intermetallic CaCoGa3 (space group I4mm) / r2SCAN / density of states at the Fermi energy: 0.59 per eV per atom
yttrium iridium telluride Y5Ir2Te2 (space group Cmce) / r2SCAN+rVV10 / density of states at the Fermi energy: 0.46 per eV per atom
intermetallic CaZn5Al2 (space group Immm) / r2SCAN / density of states at the Fermi energy: 0.25 per eV per atom
magnesium rhodium germanide Mg4Rh5Ge (space group P4/mmm) / r2SCAN / density of states at the Fermi energy: 0.33 per eV per atom
intermetallic CaScAu4Ga2 (space group R-3m) / r2SCAN / density of states at the Fermi energy: 0.38 per eV per atom
intermetallic Mg2Al (space group C2/m) / r2SCAN / density of states at the Fermi energy: 0.39 per eV per atom
Ti2Co2Ir2ZnIn (space group P-4m2) / r2SCAN / density of states at the Fermi energy: 0.30 per eV per atom
intermetallic ZrMn3Pd12 (space group P4/mmm) / r2SCAN / density of states at the Fermi energy: 0.62 per eV per atom